1. clean Si(001)-(2×1) surface, reaction C2H2(g) → C2H2* (addition to dangling bonds; one C atom bonds to each site) at neighbouring atoms of two dimers in one row (bare Si and bare Si), A = 2.36 nm² per surface cell: transition-state theory on r2SCAN+rVV10 (remark: this method missed its lab check on barriers; a barrierless path may exist; a higher saddle may lie on the way; a state with two lone dangling bonds may have a lower, spin-polarized form; other bonds change too; the saddle may be that of another motion) log10 of the rate of crossing the barrier in s⁻¹ (from the gas at 1 Torr, per free site, 1000 °C) 4.8, log10 of the rate constant of crossing the barrier in s⁻¹ (from the start of the path, 400 °C) 8.9, log10 of the rate constant of crossing the barrier in s⁻¹ (from the start of the path, 600 °C) 10.1, log10 of the rate constant of crossing the barrier in s⁻¹ (from the start of the path, 800 °C) 10.8, log10 of the rate constant of crossing the barrier in s⁻¹ (from the start of the path, 1000 °C) 11.3
2. pseudomorphic Rh on the bare W-face of WC(0001): r2SCAN+rVV10 biaxial misfit strain (positive if stretched) (against its own fcc (111)) 8.5 %
3. *MoO<sub>2</sub>(NH<sub>2</sub>)Br → *MoO<sub>2</sub>Br + *NH<sub>2</sub> on β-Mo<sub>2</sub>N(001) (Mo/N-terminated): harmonic transition-state theory on optB88-vdW//rev-vdW-DF2 (remark: the same calculation in rev-vdW-DF2 missed its lab check on barriers) log10 of the forward rate constant in s⁻¹ (200 °C) 3.9, log10 of the forward rate constant in s⁻¹ (300 °C) 5.6, log10 of the forward rate constant in s⁻¹ (400 °C) 6.7, log10 of the backward rate constant in s⁻¹ (300 °C, per site at unit coverages) 11.7
4. tetragonal (P42/nmc) ZrO2 with Si on 18.8% of the cation sites, stress-free, one quasi-random Zr26Si6O64 cell: r2SCAN+rVV10 (remark: the tetragonal cell is distorted, and is tetragonal only on average) mean Bader charge of Si 3.31 e, mean Bader charge of Zr 2.69 e, mean Bader charge of O -1.40 e